Calculated properties

formula & space group & functional & field gradient Vzz (Li) [×10²¹ V/m²] & field gradient's asymmetry (Li) & quadrupole coupling size (Li) [MHz] & highest NQR line (Li) [MHz] & field gradient Vzz (Zn) [×10²¹ V/m²] & field gradient's asymmetry (Zn) \\
\hline
F₃LiZn & #161 & r²SCAN & 0.047 & 0.00 & 0.046 & 0.023 & 0.96 & 0.00 \\